Relaxed structures from a DFT study of Cu on Ga's site at the P core of the Lomer edge dislocation in GaP (F-43m)

They can include metastable forms and reference structures, such as a clean host or a free molecule. Learned potentials proposed many of the starting structures, and made any amorphous part.

The defect in the dipole's cell (CuGa279P280, charge +2), relaxed in r2SCAN:
560
Lattice="19.1433 -19.3605 -1.9294 19.1434 19.3605 1.9258 0 0 15.4207" pbc="T T T"
Ga 19.12 -17.306 -0.004
P 17.3 -15.876 -0.006
P 21.149 -15.93 -0.007
Ga 19.646 -11.785 -0.007
Ga 23.489 -11.822 -0.006
Ga 15.896 -11.684 -0.006
Ga 12.124 -11.521 -0.004
P 25.488 -10.477 -0.005
P 21.585 -10.406 -0.007
P 14.06 -10.272 -0.006
P 17.806 -10.345 -0.007
P 10.199 -10.245 -0.002
Ga 8.281 -6.414 0.002
Ga 12.127 -6.416 -0.005
Ga 15.879 -6.313 -0.008
Ga 19.605 -6.233 -0.005
Ga 23.459 -6.224 -0.004
Ga 27.383 -6.145 -0.004
Ga 31.316 -6.145 -0.003
P 10.205 -5.17 -0.002
P 6.452 -5.018 0.004
P 13.957 -5.019 -0.006
P 17.667 -4.848 -0.004
P 21.478 -4.838 -0.003
P 25.361 -4.788 -0.003
P 33.337 -4.786 -0.003
P 29.35 -4.677 -0.003
Ga 8.989 -1.202 0
Ga 11.423 -1.202 -0.002
Ga 5.303 -0.792 0.001
Ga 15.11 -0.792 -0.001
Ga 1.446 -0.716 0
Ga 18.972 -0.716 0.002
Ga 22.868 -0.671 0.003
Ga 35.848 -0.676 -0.002
Ga 26.843 -0.585 -0.022
Ga 31.9 -0.587 -0.009
P 18.765 -18.652 1.924
Ga 21.38 -14.564 1.92
Ga 17.557 -14.52 1.92
P 19.52 -13.152 1.919
P 23.396 -13.221 1.92
P 15.806 -13.006 1.919
Ga 10.202 -8.96 1.927
Ga 14.065 -8.979 1.921
Ga 17.824 -9.005 1.92
Ga 21.601 -9.015 1.921
Ga 25.486 -9.043 1.923
P 8.267 -7.699 1.929
P 12.141 -7.702 1.923
P 15.941 -7.63 1.92
P 19.691 -7.602 1.921
P 23.531 -7.63 1.922
P 27.417 -7.584 1.924
Ga 10.205 -3.897 1.926
Ga 6.557 -3.709 1.933
Ga 13.853 -3.711 1.92
Ga 17.484 -3.49 1.923
Ga 21.308 -3.46 1.924
Ga 25.249 -3.383 1.924
Ga 33.461 -3.385 1.924
Ga 29.342 -3.238 1.924
P 8.454 -2.442 1.926
P 11.958 -2.442 1.927
P 4.898 -2.129 1.927
P 15.514 -2.13 1.926
P 19.302 -2.071 1.926
P 23.165 -2.042 1.925
P 35.54 -2.041 1.923
P 27.169 -1.938 1.924
P 31.539 -1.94 1.923
Ga 7.855 1.821 1.924
Ga 12.565 1.819 1.927
Ga 3.861 2.008 1.925
Ga 16.572 2.006 1.927
Ga 20.488 2.052 1.927
Ga 24.379 2.108 1.926
Ga 34.441 2.116 1.922
Cu 27.626 2.401 1.923
Ga 30.862 2.535 1.924
P 10.21 2.968 1.926
P 5.978 3.313 1.922
P 14.449 3.31 1.93
P 18.44 3.427 1.93
P 22.331 3.492 1.929
P 32.824 3.764 1.921
P 25.959 3.853 1.926
P 29.118 4.045 1.923
Ga 8.267 7.4 1.925
Ga 12.145 7.399 1.927
Ga 16.065 7.537 1.929
Ga 19.905 7.579 1.93
Ga 23.645 7.693 1.929
Ga 27.403 7.858 1.926
P 10.206 8.861 1.926
P 14.067 8.883 1.928
P 17.965 8.956 1.929
P 21.736 9.028 1.93
P 25.475 9.111 1.928
Ga 16.095 13.138 1.927
Ga 19.946 13.132 1.928
Ga 23.668 13.057 1.931
P 18.075 14.526 1.926
P 21.882 14.519 1.927
P 17.348 -15.875 3.85
P 21.17 -15.928 3.848
Ga 19.647 -11.784 3.847
Ga 23.49 -11.822 3.848
Ga 15.897 -11.683 3.847
Ga 12.118 -11.533 3.84
P 25.488 -10.477 3.85
P 21.587 -10.406 3.847
P 14.055 -10.28 3.841
P 17.807 -10.345 3.846
Ga 15.88 -6.313 3.847
Ga 19.606 -6.233 3.849
Ga 23.46 -6.224 3.85
P 13.958 -5.02 3.849
P 17.667 -4.848 3.85
Ga 18.971 -0.716 3.849
Ga 22.867 -0.671 3.848
Ga 35.848 -0.676 3.848
P 28.219 1.302 3.832
Ga 33.012 5.073 3.845
Ga 29.29 5.321 3.829
P 31.237 6.54 3.833
Ga 19.153 -17.308 3.851
P 10.205 -10.241 3.858
Ga 8.281 -6.414 3.858
Ga 12.127 -6.417 3.851
Ga 27.383 -6.145 3.852
Ga 31.316 -6.145 3.852
P 10.206 -5.17 3.854
P 6.452 -5.018 3.859
P 21.478 -4.838 3.85
P 25.361 -4.788 3.85
P 33.337 -4.786 3.852
P 29.35 -4.677 3.851
Ga 8.989 -1.201 3.854
Ga 11.422 -1.201 3.851
Ga 5.303 -0.791 3.854
Ga 15.109 -0.791 3.851
Ga 1.446 -0.716 3.852
Ga 26.842 -0.585 3.87
Ga 31.9 -0.587 3.855
P 7.414 0.498 3.851
P 13 0.497 3.857
P 3.499 0.662 3.852
P 16.918 0.661 3.857
P 20.803 0.707 3.858
P 24.703 0.769 3.865
P 34.022 0.775 3.852
P 30.439 1.262 3.87
Ga 10.208 4.44 3.852
Ga 6.148 4.7 3.85
Ga 14.267 4.698 3.855
Ga 18.18 4.794 3.854
Ga 22.004 4.842 3.855
Ga 25.661 5.103 3.855
P 12.17 5.949 3.854
P 8.245 5.951 3.852
P 16.163 6.137 3.856
P 20.036 6.209 3.855
P 23.728 6.383 3.863
P 27.408 6.606 3.871
Ga 10.206 10.308 3.853
Ga 14.069 10.318 3.855
Ga 17.951 10.348 3.857
Ga 21.723 10.365 3.86
Ga 25.477 10.397 3.859
P 16.021 11.732 3.855
P 23.604 11.744 3.859
P 12.138 11.777 3.854
P 19.857 11.764 3.856
Ga 18.252 15.901 3.854
Ga 22.069 15.874 3.855
P 20.254 17.293 3.852
P 18.77 -18.652 5.778
Ga 21.389 -14.562 5.776
Ga 17.572 -14.517 5.777
P 23.401 -13.219 5.775
P 19.532 -13.149 5.775
P 15.824 -13.001 5.777
Ga 10.206 -8.958 5.786
Ga 14.064 -8.984 5.771
Ga 17.825 -9.006 5.774
Ga 21.601 -9.015 5.775
Ga 25.485 -9.044 5.778
P 8.268 -7.699 5.786
P 12.144 -7.702 5.779
P 15.94 -7.633 5.772
P 19.691 -7.603 5.776
P 23.531 -7.63 5.777
P 27.417 -7.585 5.778
Ga 10.205 -3.896 5.78
Ga 6.556 -3.708 5.788
Ga 13.853 -3.71 5.774
Ga 17.482 -3.491 5.777
Ga 21.305 -3.46 5.777
Ga 25.236 -3.394 5.781
Ga 33.464 -3.388 5.78
Ga 29.348 -3.249 5.784
P 8.454 -2.441 5.78
P 11.958 -2.441 5.781
P 4.898 -2.127 5.781
P 15.513 -2.128 5.78
P 19.3 -2.069 5.779
P 23.162 -2.04 5.777
P 27.163 -1.96 5.79
P 35.54 -2.039 5.777
P 31.539 -1.946 5.781
Ga 7.859 1.821 5.779
Ga 12.551 1.82 5.783
Ga 3.875 2.007 5.78
Ga 16.537 2.006 5.784
Ga 20.405 2.052 5.785
Ga 24.196 2.113 5.781
Ga 34.509 2.108 5.777
Ga 27.702 2.528 5.76
Ga 30.985 2.56 5.772
P 10.206 2.968 5.781
P 5.986 3.313 5.777
P 14.427 3.311 5.785
P 18.386 3.431 5.785
P 22.209 3.486 5.784
P 25.775 3.768 5.776
P 32.927 3.762 5.777
P 29.332 4.107 5.777
Ga 8.267 7.4 5.779
Ga 12.145 7.399 5.781
Ga 16.064 7.537 5.783
Ga 19.905 7.578 5.784
Ga 23.646 7.696 5.792
Ga 27.406 7.872 5.798
P 10.206 8.861 5.78
P 14.066 8.883 5.781
P 17.965 8.955 5.783
P 21.736 9.028 5.788
P 25.475 9.115 5.791
Ga 16.095 13.138 5.782
Ga 19.946 13.132 5.784
Ga 23.668 13.057 5.788
P 18.075 14.526 5.781
P 21.882 14.52 5.782
Ga 19.155 -17.308 7.706
P 17.352 -15.874 7.704
P 21.172 -15.928 7.704
Ga 19.652 -11.782 7.703
Ga 23.492 -11.822 7.704
Ga 15.904 -11.679 7.704
Ga 12.137 -11.515 7.707
P 25.49 -10.477 7.705
P 21.59 -10.404 7.703
P 10.203 -10.251 7.709
P 14.069 -10.267 7.705
P 17.813 -10.343 7.703
Ga 8.282 -6.41 7.712
Ga 12.13 -6.414 7.705
Ga 15.877 -6.319 7.701
Ga 19.604 -6.234 7.704
Ga 23.455 -6.228 7.706
Ga 27.381 -6.15 7.707
Ga 31.318 -6.149 7.708
P 10.207 -5.169 7.708
P 6.452 -5.016 7.714
P 13.96 -5.018 7.704
P 17.665 -4.851 7.705
P 21.477 -4.838 7.705
P 25.357 -4.793 7.708
P 33.338 -4.788 7.707
P 29.35 -4.683 7.709
Ga 8.987 -1.202 7.71
Ga 11.421 -1.203 7.707
Ga 5.305 -0.792 7.71
Ga 15.104 -0.794 7.708
Ga 1.449 -0.718 7.709
Ga 18.961 -0.722 7.708
Ga 22.85 -0.68 7.707
Ga 35.852 -0.679 7.705
Ga 26.799 -0.596 7.708
Ga 31.902 -0.589 7.706
P 7.415 0.498 7.705
P 12.996 0.497 7.712
P 3.502 0.663 7.707
P 16.909 0.66 7.712
P 20.784 0.706 7.711
P 24.67 0.777 7.709
P 34.03 0.778 7.705
P 28.224 1.286 7.714
P 30.464 1.287 7.707
Ga 10.206 4.44 7.708
Ga 6.151 4.701 7.706
Ga 14.26 4.699 7.712
Ga 18.165 4.798 7.712
Ga 21.98 4.845 7.711
Ga 25.661 5.082 7.703
Ga 33.031 5.083 7.703
Ga 29.341 5.352 7.702
P 8.246 5.952 7.707
P 12.166 5.951 7.709
P 16.152 6.14 7.712
P 20.02 6.213 7.713
P 23.726 6.364 7.711
P 27.415 6.573 7.71
P 31.271 6.565 7.704
Ga 10.206 10.307 7.708
Ga 14.069 10.317 7.709
Ga 17.951 10.347 7.711
Ga 21.722 10.365 7.716
Ga 25.476 10.401 7.718
P 16.021 11.732 7.709
P 23.602 11.745 7.715
P 12.138 11.776 7.708
P 19.856 11.764 7.712
Ga 18.252 15.902 7.708
Ga 22.069 15.876 7.709
P 20.254 17.295 7.706
P 18.77 -18.652 9.633
Ga 21.389 -14.562 9.632
Ga 17.572 -14.517 9.632
P 23.401 -13.219 9.631
P 19.532 -13.149 9.631
P 15.824 -13.001 9.632
Ga 10.205 -8.957 9.63
Ga 14.063 -8.983 9.637
Ga 17.824 -9.005 9.632
Ga 21.599 -9.016 9.632
Ga 25.484 -9.045 9.634
P 8.268 -7.699 9.637
P 12.143 -7.701 9.633
P 15.939 -7.632 9.635
P 19.691 -7.601 9.633
P 23.529 -7.633 9.633
P 27.416 -7.588 9.634
Ga 10.203 -3.897 9.636
Ga 6.556 -3.709 9.643
Ga 13.852 -3.711 9.631
Ga 17.479 -3.493 9.633
Ga 21.3 -3.464 9.634
Ga 25.231 -3.394 9.634
Ga 33.464 -3.388 9.634
Ga 29.348 -3.248 9.634
P 8.453 -2.441 9.636
P 11.957 -2.442 9.637
P 4.898 -2.128 9.637
P 15.511 -2.13 9.636
P 19.296 -2.073 9.636
P 23.155 -2.044 9.636
P 35.541 -2.041 9.633
P 27.156 -1.95 9.635
P 31.539 -1.943 9.634
Ga 7.86 1.821 9.635
Ga 12.549 1.82 9.638
Ga 3.876 2.007 9.635
Ga 16.533 2.006 9.638
Ga 20.398 2.051 9.638
Ga 24.185 2.108 9.637
Ga 34.513 2.11 9.632
Ga 27.696 2.56 9.634
Ga 30.991 2.565 9.634
P 10.205 2.968 9.636
P 5.987 3.314 9.633
P 14.424 3.312 9.64
P 18.381 3.431 9.64
P 22.201 3.486 9.639
P 25.759 3.77 9.636
P 32.933 3.766 9.632
P 29.341 4.114 9.634
Ga 8.268 7.4 9.635
Ga 12.144 7.399 9.637
Ga 16.061 7.538 9.639
Ga 19.9 7.581 9.64
Ga 23.646 7.686 9.639
Ga 27.406 7.851 9.636
P 10.206 8.861 9.636
P 14.064 8.884 9.637
P 17.961 8.957 9.64
P 21.737 9.023 9.64
P 25.477 9.104 9.639
Ga 16.096 13.136 9.637
Ga 19.945 13.133 9.638
Ga 23.666 13.061 9.641
P 18.073 14.527 9.636
P 21.88 14.523 9.637
Ga 19.153 -17.308 11.56
P 17.347 -15.875 11.559
P 21.17 -15.928 11.559
Ga 19.646 -11.784 11.56
Ga 23.489 -11.823 11.56
Ga 15.896 -11.683 11.562
Ga 12.116 -11.533 11.573
P 25.488 -10.478 11.562
P 21.586 -10.406 11.56
P 14.054 -10.28 11.569
P 17.806 -10.345 11.56
P 10.203 -10.241 11.559
Ga 8.28 -6.413 11.566
Ga 12.126 -6.416 11.561
Ga 15.879 -6.313 11.559
Ga 19.604 -6.233 11.561
Ga 23.455 -6.228 11.561
Ga 27.381 -6.149 11.561
Ga 31.318 -6.149 11.561
P 10.205 -5.17 11.564
P 6.452 -5.017 11.569
P 13.957 -5.019 11.56
P 17.666 -4.847 11.563
P 21.477 -4.837 11.564
P 25.357 -4.794 11.56
P 33.338 -4.787 11.562
P 29.35 -4.683 11.56
Ga 8.987 -1.202 11.565
Ga 11.421 -1.203 11.563
Ga 5.304 -0.792 11.566
Ga 15.105 -0.793 11.563
Ga 1.449 -0.718 11.565
Ga 18.962 -0.722 11.564
Ga 22.85 -0.68 11.565
Ga 35.852 -0.679 11.561
Ga 26.799 -0.596 11.562
Ga 31.902 -0.589 11.561
P 7.415 0.498 11.561
P 12.996 0.497 11.567
P 3.502 0.663 11.562
P 16.909 0.66 11.566
P 20.784 0.705 11.565
P 24.67 0.777 11.564
P 34.03 0.778 11.559
P 28.224 1.285 11.553
P 30.463 1.287 11.561
Ga 10.206 4.44 11.564
Ga 6.151 4.701 11.561
Ga 14.26 4.699 11.567
Ga 18.165 4.798 11.568
Ga 21.98 4.845 11.567
Ga 25.66 5.083 11.57
Ga 33.031 5.083 11.561
Ga 29.34 5.352 11.566
P 8.245 5.951 11.563
P 12.166 5.951 11.565
P 16.152 6.14 11.568
P 20.02 6.213 11.568
P 23.726 6.364 11.566
P 27.415 6.573 11.562
P 31.271 6.565 11.561
Ga 10.206 10.306 11.564
Ga 14.069 10.315 11.566
Ga 17.951 10.347 11.568
Ga 21.721 10.366 11.566
Ga 25.475 10.402 11.56
P 16.021 11.731 11.566
P 23.601 11.746 11.566
P 12.139 11.773 11.565
P 19.855 11.765 11.565
Ga 18.253 15.9 11.564
Ga 22.069 15.876 11.566
P 20.254 17.294 11.562
P 18.765 -18.652 13.488
Ga 21.38 -14.564 13.488
Ga 17.555 -14.52 13.489
P 19.519 -13.152 13.487
P 23.395 -13.221 13.487
P 15.804 -13.006 13.489
Ga 10.201 -8.96 13.49
Ga 14.064 -8.979 13.488
Ga 17.824 -9.005 13.486
Ga 21.6 -9.015 13.487
Ga 25.485 -9.044 13.489
P 8.266 -7.699 13.493
P 12.14 -7.702 13.489
P 15.94 -7.63 13.487
P 19.69 -7.602 13.488
P 23.53 -7.631 13.489
P 27.416 -7.586 13.49
Ga 10.204 -3.897 13.492
Ga 6.556 -3.709 13.499
Ga 13.853 -3.71 13.486
Ga 17.483 -3.489 13.491
Ga 21.305 -3.46 13.492
Ga 25.236 -3.394 13.487
Ga 33.464 -3.388 13.489
Ga 29.348 -3.249 13.485
P 8.453 -2.442 13.491
P 11.957 -2.442 13.492
P 4.898 -2.128 13.493
P 15.513 -2.129 13.492
P 19.301 -2.068 13.494
P 23.163 -2.04 13.494
P 27.163 -1.96 13.48
P 35.54 -2.039 13.49
P 31.539 -1.945 13.487
Ga 7.859 1.821 13.49
Ga 12.551 1.82 13.493
Ga 3.875 2.008 13.49
Ga 16.537 2.006 13.493
Ga 20.405 2.052 13.491
Ga 24.196 2.113 13.493
Ga 34.509 2.108 13.487
Ga 27.701 2.527 13.507
Ga 30.985 2.56 13.496
P 10.206 2.968 13.492
P 5.986 3.313 13.488
P 14.427 3.311 13.496
P 18.386 3.43 13.495
P 22.208 3.486 13.495
P 25.775 3.768 13.498
P 32.927 3.762 13.487
P 29.332 4.106 13.491
Ga 8.267 7.399 13.492
Ga 12.145 7.399 13.494
Ga 16.064 7.537 13.496
Ga 19.905 7.578 13.497
Ga 23.644 7.696 13.486
Ga 27.404 7.873 13.473
P 10.206 8.86 13.493
P 14.066 8.883 13.494
P 17.965 8.955 13.496
P 21.734 9.029 13.493
P 25.473 9.115 13.486
Ga 16.096 13.137 13.492
Ga 19.946 13.132 13.493
Ga 23.667 13.058 13.496
P 18.074 14.527 13.492
P 21.882 14.52 13.493
P 7.414 0.498 15.416
P 13 0.496 15.421
P 3.499 0.662 15.417
P 16.918 0.66 15.42
P 20.803 0.706 15.417
P 24.704 0.768 15.408
P 34.022 0.775 15.413
P 28.219 1.301 15.434
P 30.439 1.262 15.399
Ga 10.207 4.439 15.42
Ga 6.147 4.7 15.417
Ga 14.267 4.698 15.423
Ga 18.179 4.794 15.425
Ga 22.002 4.842 15.425
Ga 25.658 5.103 15.419
Ga 33.01 5.073 15.418
Ga 29.286 5.322 15.437
P 12.17 5.949 15.421
P 8.244 5.95 15.419
P 16.162 6.137 15.424
P 20.035 6.209 15.426
P 23.725 6.383 15.415
P 31.234 6.539 15.433
P 27.406 6.607 15.4
Ga 10.206 10.307 15.419
Ga 14.069 10.317 15.421
Ga 17.951 10.348 15.422
Ga 21.723 10.365 15.422
Ga 25.476 10.397 15.419
P 16.021 11.732 15.421
P 23.603 11.744 15.423
P 12.138 11.776 15.42
P 19.856 11.764 15.421
Ga 18.252 15.902 15.42
Ga 22.069 15.875 15.421
P 20.254 17.295 15.419
